First-principles data

r²SCAN predicts that hexagonal WRu$_{5}$ (space group P-62m, No. 189) has a shear modulus G of 196 GPa and a Young's modulus of 492 GPa.